Calculated properties

According to r2SCAN+rVV10, a single Zn adatom on Mo(110) has a distance to the nearest Mo atom (at the easiest hop's saddle) of 2.59 Å, a height above the clean surface's outermost atom (at the easiest hop's saddle) of 2.14 Å, a Bader charge (at the easiest hop's saddle) of -0.04 e and a magnitude of its Hirshfeld spin moment (at the easiest hop's saddle) of 0.00 μB.